Formula & Symmetry & Case & Theory & Remark & Result \\
\hline
triclinic BiSbAs2O10 & P-1 & -2% biaxial strain in the (100) plane & DFT (PBE) & - & longest Bi bond length in the first coordination shell 2.175 Å; ε_⊥ (normal to the (100) plane) 1.046 % \\
monoclinic Ba2BiSbS6 & C2/m & +1.5% uniaxial strain along [100] & DFT (PBE) & - & longest Bi bond length in the first coordination shell 2.793 Å; mean lateral strain ε_lat -0.521 % \\
Bi2Se3O10 & C2/c & -3.6% biaxial strain in the (001) plane & DFT (PBE) & - & longest Bi bond length in the first coordination shell 2.293 Å; ε_⊥ (normal to the (001) plane) 1.352 % \\
Ba8NBi4F & C2/m & -0.5% uniaxial strain along [001] & DFT-LDA & - & longest Bi bond length in the first coordination shell 3.836 Å; mean lateral strain ε_lat 0.105 % \\
orthorhombic Mg3AsBi & Cmme & - & DFT (PBE) & - & longest Bi bond length in the first coordination shell 3.084 Å \\
Bi2Sb2Se3Te3 & Cm & at 4.5 GPa & PBE+D3(BJ) & - & longest Bi bond length in the first coordination shell 3.189 Å; ΔV/V -8.282 % \\
monoclinic BiAsSb6Se12 & Pm & +0.5% biaxial strain in the (001) plane & PBE+D3(BJ) & - & longest Bi bond length in the first coordination shell 2.974 Å; ε_⊥ (normal to the (001) plane) -0.523 % \\
orthorhombic BiSeCl & Pnma & at 3 GPa & DFT (PBE) & doubtful: the cell's symmetry or starting geometry may have kept it from a lower structure & longest Bi bond length in the first coordination shell 2.910 Å; ΔV/V -16.48 % \\